{"compound": "CH2C(C)CH* dissociation into CH2CC* and CH* on Ru(0001) with 3.9 preadsorbed CN per nm²", "system": "supercell area of 1.02 nm²", "method": "harmonic transition-state theory on RPBE//rev-vdW-DF2", "log10 of the forward rate constant in s⁻¹ (200 °C)": 8.3, "log10 of the forward rate constant in s⁻¹ (300 °C)": 9.2, "log10 of the forward rate constant in s⁻¹ (400 °C)": 9.9}